Simulation summary

formula, space group, system, functional, remark, result
Ta2C, P-3m1, Re on Ta's site, DFT (r2SCAN), -, Bader charge on Re -0.16 e; Re magnetic moment 0 Bohr magnetons; defect relaxation volume -3.3 Å3; shortest Re-C interatomic distance 2.15 Å
ZrC, Fm-3m, "rhenium diffusion via vacancies, substituting for Zr, as a complex with a vacant Zr site", DFT (r2SCAN), -, QTAIM (Bader) net atomic charge of Re at the saddle point 0.56 e; transition-state rhenium magnetic moment 0 Bohr magnetons; relaxation volume ΔV_rel at the transition state -0.8 Å3; shortest Re–C separation in the transition-state geometry 1.87 Å
Re substituting for Nb in amorphous NbN, -, averaged over the different sites, DFT (r2SCAN), a learned potential made the glass, Bader charge of Re 0.85 e; Bader volume of Re 15.2 Å3; atomic magnetic moment of Re 0 Bohr magnetons; d_NN of Re 2.07 Å
single Re atom on freestanding 1T-ZrS2 monolayer with one S vacancy in the top S layer, -, "as adsorbed, bottom-side approach", r²SCAN+rVV10, -, Bader charge of Re 0.11 e; nearest-neighbour Re–S distance 2.29 Å; nearest-neighbour Re–Zr distance 2.81 Å
Re atom inserted into amorphous Ru50Zr50, -, "relaxation started from the biggest holes in the network, averaged over sites", DFT (r2SCAN), a learned potential made the glass, "Bader effective charge of Re at the easiest hop's saddle, positive for electron loss -1.17 e; Bader volume of Re at the saddle point of the lowest-barrier hop 22.9 Å3; local magnetic moment of Re at the transition state of the lowest-barrier jump 0 Bohr magnetons; nearest-neighbor distance of Re at the saddle point of the lowest-barrier hop 2.42 Å"
HfC, Fm-3m, "rhenium diffusion via vacancies, substituting for Hf, as a complex with a vacant Hf site", DFT (r2SCAN), -, rhenium Bader net charge in the minimum-energy state 1.12 e; magnetic moment of the rhenium atom in the minimum-energy configuration 0 Bohr magnetons; relaxation volume in the lowest-energy state -3.6 Å3; shortest Re–C interatomic distance in the most stable configuration 1.95 Å
Re atom inserted into amorphous Mo2C, -, "relaxation started from the biggest holes in the network, averaged over sites", DFT (r2SCAN), a learned potential made the glass, "Bader effective charge of Re at the easiest hop's saddle, positive for electron loss -0.16 e; Bader volume of Re at the saddle point of the lowest-barrier hop 17.1 Å3; local magnetic moment of Re at the transition state of the lowest-barrier jump 0 Bohr magnetons; nearest-neighbor distance of Re at the saddle point of the lowest-barrier hop 2.08 Å"
MoP, P-6m2, rhenium replacing molybdenum, DFT (r2SCAN), -, Bader charge on Re 0.38 e; Re magnetic moment 0 Bohr magnetons; defect relaxation volume -1.3 Å3; shortest Re-P interatomic distance 2.44 Å; shortest Re-Mo interatomic distance 3.17 Å